Calculations on SnAu2Mg in #6 with r2SCAN yield a reflectance (450 nm) of 73 %, a reflectance (550 nm) of 75 %, a reflectance (633 nm) of 77 % and a reflectance (650 nm) of 77 %.
Calculations on MnCu2Te2 in #216 with r2SCAN yield a Neel temperature of 13 K, a mean field temperature of 57 K and a Curie Weiss temperature of -225 K.
With r2SCAN+rVV10, we obtain for GdO4I in #29 a volume of 14.2 Å³/atom.
With r2SCAN+rVV10, we obtain for ScRbP2S7 in #5 a calculated least direct gap of 2.33 eV.